DFT results

According to rev-vdW-DF2, Ga₂AlB₃N₆ (space group P6̄2m, No. 189) (remark: doubtful) has a hole mass (harmonic mean over directions) of 0.694 m_e. At the LDA level, N₂O (space group Pnma, No. 62) (+1.12% shear strain between [001] and [100]) (remark: doubtful) shows a hole mass (harmonic mean over directions) of 3.458 m_e. At the r2SCAN level, alpha-NiMoO₄ (space group C2/m, No. 12) (+0.8% biaxial strain in the (001) plane) (remark: doubtful) shows a hole mass (harmonic mean over directions) of 1.526 m_e. According to r²SCAN+D3(BJ), ordered MgSe₀.₁₂₅Te₀.₈₇₅ (space group Fmm2, No. 42) (-1.5% biaxial strain in the (100) plane) has a hole mass (harmonic mean over directions) of 0.507 m_e. At the rev-vdW-DF2 level, Pb4S3Se (space group Pmm2) shows a hole mass (harmonic mean over directions) of 0.252 m_e. According to r2SCAN, CsRb₃Cd₄O₂S₄ (space group P1, No. 1) has a hole mass (harmonic mean over directions) of 0.899 m_e. At the r2SCAN level, C₃H₅NTe₂ (space group P1̄, No. 2) (remark: doubtful) shows a hole mass (harmonic mean over directions) of 2.497 m_e. At the r2SCAN level, Pb2SeS (space group P-4m2) (remark: doubtful) shows a hole mass (harmonic mean over directions) of 0.589 m_e. At the LAK level, chalcopyrite MgSiN₂ (-2.4% biaxial strain in the (001) plane) shows a hole mass (harmonic mean over directions) of 1.719 m_e, an energy relative to the unstrained cell of 8.483 meV/atom and a mean in-plane stress, positive in tension of -5.476 GPa. At the GLLB-SC level, GeClI (space group Pnma, No. 62) (on the lattice of SnClI) (remark: doubtful) shows a hole mass (harmonic mean over directions) of 0.994 m_e. At the r2SCAN level, Cs₂KCoC₆N₆ (space group Fm3̄m, No. 225) (remark: doubtful) shows a hole mass (harmonic mean over directions) of 6.697 m_e. According to EV93, MgCd₂Te₃ (space group Cc, No. 9) has a hole mass (harmonic mean over directions) of 0.332 m_e. At the TM level, wolframite-type MgWO4 (space group P2/c) (-1.5% uniaxial strain along [010]) (remark: doubtful) shows a hole mass (harmonic mean over directions) of 3.611 m_e. According to r²SCAN-L, CaLu₂O₄ (space group Fd3̄m, No. 227) (remark: doubtful) has a hole mass (harmonic mean over directions) of 1.818 m_e. At the r²SCAN+D3(BJ)-ATM level, C₈H₂₆Al₂N₄ (space group P1̄, No. 2) (+2% biaxial strain in the (001) plane, other dimensions held) shows a hole mass (harmonic mean over directions) of 3.217 m_e, an energy relative to the unstrained cell of 0.414 meV/atom and a mean in-plane stress, positive in tension of 0.374 GPa. At the LDA level, C₆H₂B₂Cl₂O₄ (space group P1̄, No. 2) (at 2 GPa) (remark: doubtful) shows a hole mass (harmonic mean over directions) of 1.584 m_e. At the LDA level, CaMg₅As₄ (space group P3̄m1, No. 164) (+2% biaxial strain in the (0001) plane) shows a hole mass (harmonic mean over directions) of 0.184 m_e, an energy relative to the unstrained cell of 6.836 meV/atom and a mean in-plane stress, positive in tension of 2.504 GPa. According to LAK, Ga₇N₂P₅ (space group I4̄m2, No. 119) has a hole mass (harmonic mean over directions) of 0.265 m_e. At the PBEsol level, NaPb4Ta3O12 (space group Im-3m) (on the lattice of NaBa4Ta3O12) (remark: doubtful) shows a hole mass (harmonic mean over directions) of 0.625 m_e. At the PBEsol level, Cs₄CdZnGe₂ (space group C2/m, No. 12) (+1.5% biaxial strain in the (001) plane) (remark: doubtful: the gap is so narrow that the bands may be inverted) shows a hole mass (harmonic mean over directions) of 0.455 m_e. At the r²SCAN+D4 level, GaAl3N4 (space group C2/m) (remark: doubtful) shows a hole mass (harmonic mean over directions) of 0.806 m_e. According to rVV10, C₂H₁₂Ga₂N₂ (space group P2₁/c, No. 14) (at 0.5 GPa) (remark: doubtful) has a hole mass (harmonic mean over directions) of 1.913 m_e. At the r²SCAN+rVV10 level, TiSn3S6Se2 (space group R-3m) shows a hole mass (harmonic mean over directions) of 0.776 m_e. According to r2SCAN, Ba₂Y₂O₅ (space group P4/mmm, No. 123) (remark: doubtful) has a hole mass (harmonic mean over directions) of 1.306 m_e. At the r²SCAN+D3(BJ) level, InGeS₃ (space group C2/m, No. 12) (remark: doubtful) shows a hole mass (harmonic mean over directions) of 0.851 m_e. At the PBEsol level, Be₂BO₃H (space group R3̄c, No. 167) (+1.5% biaxial strain in the (0001) plane) shows a hole mass (harmonic mean over directions) of 1.462 m_e, an energy relative to the unstrained cell of 5.108 meV/atom and a mean in-plane stress, positive in tension of 5.856 GPa. According to rVV10, AsOF (space group Cc) (+3% biaxial strain in the (100) plane, other dimensions held) has a hole mass (harmonic mean over directions) of 1.455 m_e, an energy relative to the unstrained cell of 4.004 meV/atom and a mean in-plane stress, positive in tension of 1.189 GPa. At the LDA level, ordered MgSe₀.₅S₀.₅ (space group P4̄m2, No. 115) (-1% uniaxial strain along [100]) (remark: doubtful) shows a hole mass (harmonic mean over directions) of 0.609 m_e. According to LDA, AsN₉ (space group R3̄, No. 148) (on the lattice of SbN9) has a hole mass (harmonic mean over directions) of 2.522 m_e. According to r2SCAN, Pb2Cd2S3Se (space group R3m) has a hole mass (harmonic mean over directions) of 0.517 m_e. According to PBEsol, Mg₄SSe₂Te (space group I4̄2m, No. 121) has a hole mass (harmonic mean over directions) of 0.642 m_e. According to PBEsol, MgMnTeO6 (space group P312) (at 8 GPa) (remark: not the ground state) has a hole mass (harmonic mean over directions) of 2.752 m_e, a largest spin moment on one atom of 2.620 μB, a magnetocrystalline anisotropy (positive for an easy axis) of 0.014 meV/atom, a magnetocrystalline anisotropy per volume (positive for an easy axis) of 0.220 MJ/m³ and an orbital moment of the most magnetic element of -0.020 μB.